NiC2N4H2 in Pnnm by DFT-r2SCAN → nearest neighbours (N–H) 1.02 Å, nearest neighbours (C–N) 1.17 Å, nearest neighbours (Ni–N) 2.01 Å